DFT results

With HSE06, we obtain for SrSiF6 (No. 166) a position of the strongest Raman peak above 50 cm⁻¹ (HSE06) of 679 cm⁻¹, a HSE06 differential Raman cross section per unit volume of the most intense peak above 50 cm⁻¹ of 16.1 10⁻⁹ per cm and steradian, a total Raman scattering efficiency above 50 cm⁻¹ (HSE06, LO modes excluded) of 30.7 10⁻⁹ per cm and steradian, a fraction of the total integrated Raman intensity in the strongest peak (HSE06) of 52 % and an ω_max(Γ) in HSE06 without LO-TO splitting of 731 cm⁻¹.